Computed values

Q: What does r2SCAN give for bromine interfacial diffusion at the coincidence-lattice interface of Rh(111) against Al-terminated Al2O3(0001) in its α phase (surface cell ratio 3:1, misorientation 30°, ε1 = -2.2% and ε2 = -2.2% in Al2O3) (remark: this method missed its lab check; an idealized interface; the cell's two interfaces act on each other across the thin layer)?
A: The energy of the segregated solute minus that at its most stable site in bulk Rh is -1.66 eV.

Task: estimate the r2SCAN result for Zn at the Σ3 (112) symmetric tilt boundary with a [1-10] tilt axis in fcc rhodium (solute coverage 1.41 atoms/nm²) (remark: this method missed its lab check).
Answer: most negative segregation energy among the sites, from the most stable site in bulk Rh (negative = attractive) -0.11 eV